| Formula | Symmetry | Theory | Result |
|---|---|---|---|
| intermetallic Y6Au5 | No. 71 | r2SCAN meta-GGA | Im ε_inter at ħω = 0.5 eV 107; Im ε_inter at ħω = 0.75 eV 66; Im ε_inter at ħω = 1 eV 34; Im ε_inter at ħω = 1.25 eV 20; Im ε_inter at ħω = 1.5 eV 12; Im ε_inter at ħω = 2 eV 7.6 |
| intermetallic PrTl | No. 221 | r2SCAN meta-GGA | Im ε_inter at ħω = 3 eV 10; Im ε_inter at ħω = 5 eV 9.8 |
| BaNiIrSi2 | I-4m2 | r2SCAN meta-GGA | Im ε_inter at ħω = 3 eV 9.2; Im ε_inter at ħω = 5 eV 6.1 |
| Sn4AsTe7 | P-3m1 | r2SCAN+rVV10 | Im ε_inter at ħω = 0.5 eV 64; Im ε_inter at ħω = 0.75 eV 25; Im ε_inter at ħω = 1 eV 14; Im ε_inter at ħω = 1.25 eV 14; Im ε_inter at ħω = 1.5 eV 23; Im ε_inter at ħω = 2 eV 34 |